| Compound | Symmetry | Case | Functional | Remark | Result |
|---|---|---|---|---|---|
| Al$_3$GeHf$_8$ | P422 | - | GGA-PBEsol | - | ΔH$_f$ -0.38 eV atom⁻¹ |
| 2H-MoSe$_2$ | P6$_3$/mmc | bismuth substituting for molybdenum, 1 out of 8 | r2SCAN+D3(BJ) | - | substitution energy E$_{sub}$ 5.39 eV |
| STeZn$_2$ | R3m | selenium substituting for sulfur, 1 out of 7 | DFT-LDA | doubtful: it includes the strain energy of another functional's geometry | substitution energy E$_{sub}$ 0.25 eV |
| N$_5$Ti$_4$Zr | C2/m | neutral titanium monovacancy (site 1 of 2), 30-atom simulation cell | r2SCAN meta-GGA | - | mean outward NN displacement Δr around the defect 0.089 angstrom; maximum displacement of a host atom from its unrelaxed position 0.149 angstrom |